When AgGaO7V2 [P-1, No. 2] is calculated with r²SCAN+U, the calculated direct band gap is 2.21 eV.
When Ag8Cd3ZnSi4Te8Se8 [C2] is calculated with r²SCAN+rVV10, the density is 5.71 g/cm3, the formation energy with respect to competing phases is 66 meV atom⁻¹ and the cohesion energy is 3.16 eV atom⁻¹.
When metaarsenic acid (HAsO3) [P21/c, No. 14] is calculated with HSE06, the volume per atom is 13.5 Å³ per atom.
We ran r²SCAN+rVV10 on BaCdGeTe4 [Ama2] and found that its modulus of rigidity is 13 GPa and its Young's modulus is 33 GPa.